DFT results

Formula; Case; Functional; Remark; Initial-state oxygen 1s core-electron binding energy minus its mean value in the film without defects [eV]; O 1s binding energy shift in the initial-state approximation, relative to the same atom without the defect [eV]
low-density amorphous InGaZnO₄ (4.75 g/cm³); "O atom (bonded to 1 Ga and 2 Zn; 2.69 Å from the defect) at an O vacancy holding one H (charge +1; as H on metal; the missing O was bonded to 2 In and 1 Ga; nearest metals Ga at 1.9 Å, In at 2.4 Å, In at 2.9 Å, Zn at 3.3 Å and Zn at 4.0 Å)"; r²SCAN; "not checked against measurements; a learned potential made the glass; without the cell's charged background, about 0.2 eV higher per unit of positive charge; with the core hole its sign may differ"; -0.51; -0.39